Calculated properties

Q: What does optB88-vdW on rev-vdW-DF2 geometries give for an ordered monolayer of the phosphonic acid C12H11O3P (R-PO(OH)2 → RPO3H* + ½ H2, R = biphenyl-4-yl) on unmodified copper (100) (packing density 4.51 molecules/nm², 2 per supercell) (remark: this kind of calculation missed its lab check; such changes were mostly too negative; noisy by about 0.05 eV)?
A: The change in work function on coating is -1.68 eV.

Task: estimate the DFT-PBEsol result for rock-salt MgO with 2 Be for Mg in 16 formula units (one quasi-random cell, (111) film at +2% biaxial strain, space group P1, pseudocubic axes a ≤ b ≤ c, single domain at 0 K and fixed strain) (remark: the same calculation in r2SCAN+rVV10 missed its lab check; r2SCAN+rVV10 misses the rise in permittivity seen in real (Be,Mg)O films).
Answer: lowest principal static permittivity 10.4, middle principal static permittivity 10.9 and highest principal static permittivity 11.7

Q: What does DFT-PBEsol give for a single W adatom on Ta(110) under 1.5% of biaxial compression (remark: not checked against measurements)?
A: The hopping diffusion barrier in the easiest direction is 0.736 eV.

Q: What does DFT-HSE06 give for a peroxide O-O bond arising from self-trapping of holes (net charge +2) in amorphous In-Ga-Zn-O with [In]:[Ga]:[Zn] = 5:1:6 (on atoms within a few Å of an O site at the top of the valence band, originally bonded to Ga at 1.90 Å, Zn at 1.95 Å, Zn at 2.07 Å, In at 2.33 Å, Fermi level at the conduction band minimum, against the perfect film) (remark: a learned potential made the glass; not checked against measurements, and a related check on crystals missed; one site in one model)?
A: The formation energy (charge +2) is 2.78 eV.

Task: estimate the DFT-r2SCAN result for vacancy-mediated migration of sodium in NiAl (Pm-3m) (Al-site substitutional–vacancy pair, vacancy also on the Al site) (remark: not checked against measurements; an upper bound; activation energies built on it missed their lab check).
Answer: migration barrier (in all three dimensions) 2.23 eV and top of the highest hop in which the guest moves (above the lowest guest-vacancy pair) 1.09 eV

Q: What does optB88-vdW//rev-vdW-DF2 give for SiH$_3$SiH$_2$(ads) → SiH$_3$(ads) + SiH$_2$(ads) on TaSi$_2$(10-12) with Si termination (remark: not checked against measurements)?
A: The reaction energy (each species adsorbed separately) is -0.48 eV.

Task: estimate the r2SCAN-D4//ωB97X-D3(BJ) result for the gas-phase ion-pair formation e⁻ + La(iPrCp)3 → La(iPrCp)2⁺ (rearranged) + iPrCp⁻ + e⁻ (remark: not checked against measurements).
Answer: thermochemical threshold energy at 0 K 6.60 eV

Task: estimate the harmonic transition-state theory on optB88-vdW//rev-vdW-DF2 result for the RuH$_2$(PF$_3$)$_4$* + H* → RuH(PF$_3$)$_4$* + H$_2$* step on the (0001) surface of Ru (remark: the same calculation in rev-vdW-DF2 missed its lab check on barriers; a bond is so stretched that an adsorbate may be little more than its pieces; only an estimate, as no saddle converged).
Answer: log10 of the backward rate constant in s⁻¹ (300 °C, per site at unit coverages) 4.5

Task: estimate the HSE06 (relaxed in HSE06) result for interstitial H in non-crystalline In-Ga oxide of metal ratio In:Ga = 1:5 (structure 7, 180 atoms per cell, E$_F$ = E$_C$, μ = ½E(H$_2$)) (remark: a learned potential made the glass; not checked against measurements; includes a lasting rearrangement of the glass).
Answer: formation energy at the most stable site (charge -1, as a hydroxyl beside two trapped electrons) 0.15 eV

Task: estimate the r2SCAN+rVV10 result for Nb adatom on porous free-standing graphene lacking one six-atom ring, the 6 dangling-bond edge atoms each capped by one F (remark: not checked against measurements; a trap on the path costs more to leave).
Answer: barrier to pass through the sheet from where it lands 0.52 eV

Task: estimate the r2SCAN+rVV10 result for an F atom (in HF, which has no bond to the surface; bonded to H; donating an H bond to F) of reacted XeF2 (split into Xe (with no bond to the surface), HF (with H from the slab, with no bond to the surface) and F (on Si)) on H/4H-SiC(0001) (1 ML, atop Si) (adsorption density 1.02 nm⁻²) (remark: other products may be lower).
Answer: bond length F-H 0.93 Å, hydrogen-bond length from H to its acceptor (donated to F) 1.79 Å and height above the adsorbate-free surface's top heavy atom 3.6 Å

Q: What does PBE0-D3(BJ) give for the gas-phase reaction Si(NiPr2)(OMe)3 → SiH(OMe)3 + iPrN=CMe2 (remark: not checked against measurements)?
A: The activation enthalpy at 298 K (one step) is 274.9 kJ/mol and the activation entropy at 298 K and 1 bar (one step) is -22 J/(mol K).

Q: What does r2SCAN+rVV10 give for the reaction N-H* + MoOF4 → N-MoOF3* + HF on β-phase Si$_3$N$_4$(0001) covered by 6.0 OH and 6.0 NH per nm² (slab cell with a surface area of 1.50 nm²) (remark: the slab has a lower form)?
A: The H-F distance at the transition state (a bond that the reaction forms) is 1.01 Å, the Mo-N distance at the transition state (a bond that the reaction forms) is 2.35 Å, the N-H distance at the transition state (a bond that the reaction breaks) is 1.57 Å and the lower bound on the transition state's imaginary frequency is 124 cm-1.

Q: What does CCSD(T)//ωB97X-D3(BJ) give for the gas-phase dissociative ionization e⁻ + GeH2(PH3) → GeH(PH3)⁺ + H + 2 e⁻ (remark: not checked against measurements)?
A: The thermochemical threshold energy at 0 K is 9.70 eV.

Task: estimate the PBEsol on HSE06 geometries result for a vacancy–hydrogen defect pair (V$_\text{As}$–H$_\text{i}$) in cubic GaAs (charge +1, spin 1/2, about Cs symmetry, nucleus: As with 4 Ga at 2.45 Å, 6.22 Å from the atom with the most spin) (remark: this charge is never the stable one; the isotropic part lacks core polarization; in a test radical the isotropic part was over 25% off the all-electron value).
Answer: isotropic ⁷⁵As hyperfine coupling a 54.7 MHz and axial ⁷⁵As hyperfine coupling b (A∥ = a + 2b) 4.81 MHz

Q: What does DFT-r2SCAN give for an In atom (bonded to 6 O at 2.09 to 2.36 Å) in amorphous indium gallium zinc oxide with an atomic ratio of In:Ga:Zn = 2:1:3 (quenched, defect-free, sample ID 1) (remark: such values missed their lab check, which had only other elements; a learned potential made the glass; the sign means little, as η is near 1)?
A: The quadrupole coupling C_Q of ¹¹⁵In is -177 MHz and the field-gradient asymmetry η is 0.91.